## CaEr4Sn4Te11 in C2/m
r²SCAN results
density: 6.41 g/cm³
energy above competing phases: 36 meV/atom

## CrZnLiF6 in P4_2nm
r²SCAN+U results
remark: the magnetic order is undecided
net moment: 0.3 μB per atom

## ZrHCl in R-3m
r²SCAN results
least plasma energy over polarisations: 0.99 eV
share of sunlight that a flat surface absorbs: 56 %
plasmonic quality −ε1/ε2 at 633 nm: 0.00
reflectance at 633 nm: 32 %
contrast of the reflectance between polarisations at 633 nm: 14 points

## Bi2PbAgNa4 in Pm
r²SCAN+rVV10 results
density: 5.94 g/cm³
energy above competing phases: 44 meV/atom
cohesive energy: 2.29 eV/atom
states at Fermi level: 0.18 per eV per atom

## BiBr2F in Immm
optB86b-vdW results
density: 5.40 g/cm³
energy above competing phases: 50 meV/atom

## Pt2MgCa in P4/mmm
r²SCAN results
density: 10.55 g/cm³
cohesive energy: 4.64 eV/atom
states at Fermi level: 0.32 per eV per atom

## CdI2 in P4_2/nmc
r²SCAN+rVV10 results
energy of formation: -0.7 eV per atom
observed: CdI2 (phase not stated): formation enthalpy -48.4 kcal/mol (298 K)

## Be2IrLi in Fm-3m
isotropic Eliashberg theory in PBEsol results
superconducting temperature by isotropic Eliashberg theory: 0.9 K

## SnCsBr3 in I4/mcm
r²SCAN+rVV10 results
net moment: 0.0 μB per atom

## AgBiSeS in Cmc21
r²SCAN+D4 results
density: 6.85 g/cm³

## Sn2ZrO6 in Pnnm
r²SCAN results
energy above competing phases: 27 meV/atom

## LuOI in Pmmn
r²SCAN+D4 results
energy of formation: -2.9 eV per atom

## IrPtO4 in Fdd2
PBEsol results
net moment: 0.0 μB per atom

## InSbO4 in I4_1md
HSE06 results
energy of formation: -1.5 eV per atom

## Pb2LiRbTe3 in R3m, gap: HSE06, wavelength: 589, thickness: 500
an independent-particle absorption spectrum (r²SCAN+rVV10, shifted to HSE06's gap) results
calculated height of the onset of absorption above the band gap: 0.07 eV
spread of the onset of absorption between polarisations: 0.00 eV

## InKC2O6 in C2/c
HSE06 results
energy of formation: -1.2 eV per atom

## SnIn4 in P3m1
r²SCAN+rVV10 results
volume: 26 Å³ per atom

## IrPS in Pmn21
r²SCAN results
energy of formation: -0.8 eV per atom

## Pt4PaTh2 in P-1
r²SCAN results
volume: 22 Å³ per atom

## GaCsH4 in P2_13
r²SCAN results
calculated band gap: 5.5 eV

## HgSO4 in Pmn2_1
HSE06 results
net moment: 0.0 μB per atom

## PtTc3Zr4 in Im-3m
r²SCAN results
energy of formation: -0.6 eV per atom

## La2Y4PdAg2 in I4/mmm, no spin
r²SCAN results
energy of formation: -0.3 eV per atom

## SnInLiSe4 in I-4
r²SCAN+rVV10 results
volume: 27 Å³ per atom

## Ga3MgN3 in P3m1
a calculation of effective masses (r²SCAN on HSE06's structure, without spin-orbit coupling) results
hole mass in the lightest direction: 0.20 mₑ
hole mass in the heaviest direction: 5.56 mₑ
holes' distance to the next band at their edge: 0.54 eV
electrons' least distance to the next band, among the states near their edge: 1.92 eV
holes' least distance to the next band, among the states near their edge: 0.44 eV

## RbGeBr3 in R3m, start: r²SCAN
GW (G0W0 from r²SCAN) results
calculated band gap: 1.9 eV
observed: RbGeBr3 (perovskite): band gap 2.74 eV

## BaCu2SeS in I4mm
r²SCAN results
share of the other modes' expansion at 300 K that stiffening modes cancel, by r2SCAN: 0.0 %

## ThNa2P2 in P-3m1, temperature: 600, doping: 21
a relaxation time of 10 fs in r²SCAN with spin-orbit coupling results
peak power factor with electrons at 600 K for 10 fs: 53.6 μW/(cm K²)
peak power factor with holes at 600 K for 10 fs: 69.2 μW/(cm K²)

## Pt3NiSc4 in Im-3m
r²SCAN results
density: 9.90 g/cm³
energy above competing phases: 11 meV/atom
cohesive energy: 5.83 eV/atom
states at Fermi level: 0.57 per eV per atom

## Cd3SnP2S2 in Pmc21
HSE06 results
calculated least direct gap: 1.20 eV

## Ca2LiSi3 in Fmmm
r²SCAN results
energy of formation: -0.5 eV per atom

## LuSBr in Pmmn
derived from perturbation theory for the dielectric response (r²SCAN) results
birefringence within the layers: 0.033